HSE06 run on W2Al in P-3m1, (11-20) surface, 11.1 Å film (remark: doubtful: it includes the strain energy of another functional's geometry) finished: surface energy = 2.8 J/m2
MS-PBEl run on In6PSb5 in C2, (100) surface, 6.8 Å film finished: electron affinity = 4.3 eV
HSEsol run on LaPtAs in P6₃/mmc finished: density of states within about 0.4 eV of the Fermi level = 0.233 states/eV per atom
r2SCAN+D3(BJ) run on MgZnSe₂(100) surface in Pmn2₁, 10.2 Å film finished: ionization potential = 6.2 eV
PBEsol run on La₅YSb₆ in C2/m finished: formation energy = -1.2 eV/atom
HSE06 run on Pb₄SSeTe₂ in R3̄m, As_{Se}, 1 in 4 finished: theoretical widest gap near the Fermi level = 0.586 eV, theoretical gap between filled and empty levels = 0.000 eV
HISS run on Ni₆ZnAl₈ in R3̄, neutral Oᵢ, 60-atom cell (remark: doubtful) finished: density of states within about 0.4 eV of the Fermi level = 0.242 states/eV per atom
MACE-MPA-0 (machine-learned potential) run on Mg₁₄CrGa in P6̄m2, neutral Hᵢ, 32-atom cell, from the pure elements finished: formation energy = -0.2 eV